Simulation summary

[r2SCAN+rVV10 shifted to the HSE06 gap] C12H9Br2NO2S (P-1): onset of direct absorption at 1 per μm = 4.25 eV, computed onset above band gap = 0.03 eV, onset of direct absorption at 10 per μm = 4.67 eV, direct absorption at 589 nm = 0.00 per μm, efficiency of an ideal solar cell 0.5 μm thick by direct absorption = 0.0 %